{"formula": "otherwise clean 2×1-reconstructed Si(001) under an in-plane strain of +3.0%", "case": "reaction SiH2Cl* → SiHCl* + H* (decomposition of an adsorbed fragment; the group's H moves to a surface Si atom that is three or more bonds from its site, and its Si atom bonds to a surface Si atom that is two bonds from its site) at the two atoms of one dimer (Si-SiH2Cl and Si-Cl), 2.51 nm² slab cell", "xc": "r2SCAN+rVV10", "remark": "this method missed its lab check on barriers; a bare dimer is flat rather than buckled in some state; a lower path may exist; on this stretched face a flat dimer may be lower", "activation barrier [eV]": 1.37, "barrier for the reverse reaction [eV]": 2.30}
{"formula": "amorphous SiO2 with 4.1 OH per nm²", "case": "reaction C3H9Si* + H2 → C3H10Si + H* at a full inhibitor layer of (diethylamino)trimethylsilane (bound by SiMe3(NEt2) + H* → SiC3H9* + C4H11N; 2.8 per nm²), 1.45 nm² cell", "xc": "r2SCAN+rVV10", "remark": "this method missed its lab check on layers' densities and losses; one patch of a glass that a learned potential made; the slab has a lower form", "activation energy from the adsorbed state [eV]": 2.48, "apparent activation energy relative to the separated reactants [eV]": 2.46, "reaction energy with the products still adsorbed, referenced to the separated reactants [eV]": 0.84, "ΔE_rxn (separated reactants → separated products) [eV]": 1.23, "energy of desorption of the volatile product [eV]": 0.39}